Calculated properties

compound; case; functional; remark; H-As bond distance at the defect in the 64-site cell with one k-point [Å]; net μ_spin [Bohr magnetons]
cubic boron arsenide; interstitial H neighboring antisite As on the B sublattice, charge +1, C3v symmetry; r2SCAN meta-GGA; the cell may be too small; 1.537; 0